Simulation summary

Tb4PtGa12 (Im-3m) | r2SCAN | elastic constant (C11) 172 GPa | elastic constant (C12) 49.3 GPa | elastic constant (C44) 63.9 GPa
RhAu2Zn5 (#139) | r2SCAN | nearest neighbours (Rh–Zn) 2.64 Å | nearest neighbours (Zn–Zn) 2.64 Å | nearest neighbours (Au–Zn) 2.67 Å